Crystal; Space group; System; Theory; Remark; Result
Ni2Pd6Te; #71; -; r2SCAN; -; "calculated density 10.90 g cm⁻³; crystal binding energy relative to isolated atoms 4.07 eV/atom; total DOS at the Fermi energy 0.659 per eV per atom"
Y2MnFeO6; #14; -; r2SCAN; -; "shear modulus 83 GPa; Young's modulus of elasticity 218 GPa"
PdCrSe3; #10; -; HSE06+D3; the magnetic order is undecided; "max. atomic moment 3.00 Bohr magnetons; saturation magnetization 0.36 T; ferromagnetic stabilization energy relative to the lowest competing magnetic order 10 meV per magnetic atom"
KGaO2; I-42d; -; r2SCAN; -; magnetic moment per atom 0.0 μ_B/atom
Ca2Ga(CN2)2N; #143; -; r2SCAN; -; ΔEf -0.8 eV/atom
Cr3FeNiSiC; #216; (100) surface; r2SCAN; -; WF 3.8 eV
Na6Co2O5; #136; -; r2SCAN+U; -; "max. atomic moment 2.31 Bohr magnetons; saturation magnetization 0.00 T; ferromagnetic stabilization energy relative to the lowest competing magnetic order -81 meV per magnetic atom"
HfSb; #198; -; PBEsol; -; "calculated density 11.59 g cm⁻³; ΔE vs. competing phases -111 meV/atom; total DOS at the Fermi energy 0.41 per eV per atom"
TaMn2; #194; -; r2SCAN; -; "calculated density 11.30 g cm⁻³; ΔE vs. competing phases -8 meV/atom; crystal binding energy relative to isolated atoms 4.90 eV/atom; total DOS at the Fermi energy 0.78 per eV per atom"
CdIn2GeAs4; P-42m; -; r2SCAN+rVV10; -; "calculated density 5.58 g cm⁻³; ΔE vs. competing phases 41 meV/atom; crystal binding energy relative to isolated atoms 3.07 eV/atom; total DOS at the Fermi energy 0.04 per eV per atom"
V4O5; I4/m; -; r2SCAN; -; "shear modulus 100 GPa; Young's modulus of elasticity 255 GPa"
NbOF; #123; -; r2SCAN; the magnetic order is undecided; "max. atomic moment 0.55 Bohr magnetons; saturation magnetization 0.12 T; magnitude of the spin polarization at the Fermi level 57 %; ferromagnetic stabilization energy relative to the lowest competing magnetic order 0.0 meV per magnetic atom"